Compound  Symmetry  System  Method  Remark  Result
diamond (carbon)  -  interstitial H (H(i))  r2SCAN with HSE06 band edges  the host's gap may be too narrow; not checked against measurements  (1+/0) level relative to the valence band maximum 1.52 eV; (1+/0) level's depth below the conduction band minimum 3.78 eV; (0/1-) level relative to the valence band maximum 3.94 eV; (0/1-) level's depth below the conduction band minimum 1.36 eV
*Ru(C2H5)Cl3 → *Ru(C2H4)Cl3 + *H over Ru(0001)  -  -  RPBE//rev-vdW-DF2  this method puts whole depositions too far uphill  reaction energy for separately adsorbed reactants and products -0.12 eV
zinc-blende InP  F-43m  H on P's site, neutral, H relaxed off the site, like an interstitial beside a vacancy, 1e20 defects/cm³  r2SCAN + T-matrix and Boltzmann transport  this method missed its lab check  κ_L at 200 K 23.8 W/m-K; κ_L at 400 K 14.1 W/m-K; κ_L at 600 K 10.3 W/m-K
Hf in place of one Al atom 5.5 Å below the Al-terminated γ-TiAl(110) surface  -  indices of the four-atom cell  RPBE on rescaled rev-vdW-DF2 geometries  the same calculation in rev-vdW-DF2 missed its lab check on pure metals  substitutional formation energy E_form (Hf supplied by solid hafnium, Al removed to solid aluminum) 1.38 eV